Computed values

rev-vdW-DF2 run on MoOF4* dissociation to MoOF3* + F* on CO/Mo(110) with 10.7 CO species/nm², in-plane cell area 1.12 nm² (remark: this method missed its lab check on clean surfaces' barriers; any barrier to entering the layer is left out) finished: Ea,app (from the gas-phase reactant) = -0.54 eV